Simulation summary

crystal; symmetry; functional; result
Y-Fe-Al compound YFe2Al3; Cmcm; r²SCAN; "local magnetic moment on Y -0.08 Bohr magnetons; local magnetic moment on Fe 2.11 Bohr magnetons"
Fe-Ni-Pd-Pt compound FeNiPdPt; I-4m2; r²SCAN; "local magnetic moment on Fe 3.41 Bohr magnetons; local magnetic moment on Ni 0.89 Bohr magnetons; local magnetic moment on Pd 0.37 Bohr magnetons; local magnetic moment on Pt 0.44 Bohr magnetons"
Y-Bi compound Y4Bi3; I-43d; r²SCAN+rVV10; "local magnetic moment on Y 0.37 Bohr magnetons; local magnetic moment on Bi -0.05 Bohr magnetons"
ZnFeCrO4; Imma; r²SCAN+U; "local magnetic moment on Fe 4.00 Bohr magnetons; local magnetic moment on Cr -2.45 Bohr magnetons"
Pa2ICl8; C2/m; r²SCAN+rVV10; local magnetic moment on Pa 0.43 Bohr magnetons
Sc-Mn-Fe compound Sc3MnFe8; R3m; r²SCAN; local magnetic moment on Mn 3.79 Bohr magnetons
NaTl2RuF6; Fm-3m; r²SCAN; local magnetic moment on F 0.00 Bohr magnetons
AgNi2RuO6; R3; r²SCAN+U; "local magnetic moment on Ag -0.44 Bohr magnetons; local magnetic moment on Ru 1.15 Bohr magnetons"
lithium thallium neptunium sulfide Li2Tl2NpS4; C2/m; r²SCAN; local magnetic moment on Np 2.96 Bohr magnetons
Y2Sc4Au3C3; C2/c; r²SCAN; local magnetic moment on Y 0.04 Bohr magnetons
Na2CrSb2S6; C2/m; r²SCAN; "local magnetic moment on Cr 2.65 Bohr magnetons; local magnetic moment on Sb -0.03 Bohr magnetons"
Hf-Ta-Co compound Hf5TaCo6; Immm; r²SCAN; local magnetic moment on Ta 0.05 Bohr magnetons
RbIn2TiBr6; P-1; r²SCAN+U+rVV10; local magnetic moment on Ti 0.88 Bohr magnetons
cesium plutonium chloride CsPu2Cl6; C2/m; r²SCAN+U; local magnetic moment on Pu 5.12 Bohr magnetons
calcium uranium plutonium nitride Ca3UPu2N6; C2/m; r²SCAN; "local magnetic moment on U 0.99 Bohr magnetons; local magnetic moment on Pu 4.01 Bohr magnetons"
SrCr3B4O12; R32; r²SCAN+U; local magnetic moment on Cr 2.22 Bohr magnetons
manganese niobium vanadium oxide Mn2Nb3VO12; Pc; r²SCAN+U; local magnetic moment on V 0.17 Bohr magnetons
Eu2H3Cl; P-3m1; r²SCAN; local magnetic moment on Eu 6.64 Bohr magnetons
Ce2Hf2O5Se2; I4/mmm; r²SCAN; local magnetic moment on Ce 0.96 Bohr magnetons
Ni-Pt compound NiPt3; Imm2; r²SCAN; local magnetic moment on Ni 1.14 Bohr magnetons
potassium bismuth vanadium chloride KBiVCl6; P-31c; r²SCAN+U+rVV10; local magnetic moment on V 2.51 Bohr magnetons
Li2CeUS4; P2/m; r²SCAN; "local magnetic moment on Ce 1.05 Bohr magnetons; local magnetic moment on U 2.49 Bohr magnetons"
CsTiS2O8; P-1; r²SCAN+U; local magnetic moment on Ti 0.73 Bohr magnetons
Mo2Co21B6; Fm-3m; r²SCAN; "local magnetic moment on Mo -0.13 Bohr magnetons; local magnetic moment on B -0.07 Bohr magnetons"